According to hybrid DFT (HSE06), a F–N defect pair (F_C–N_C) in 4H-carborundum has a metastable trap level E_t − E_v (+3/+2) of 0.48 eV, a metastable trap depth E_c − E_t (+3/+2) of 2.66 eV, a metastable trap level E_t − E_v (+2/+1) of 2.47 eV, a metastable trap depth E_c − E_t (+2/+1) of 0.67 eV, a metastable trap level E_t − E_v (+1/0) of 1.94 eV and a metastable trap depth E_c − E_t (+1/0) of 1.20 eV.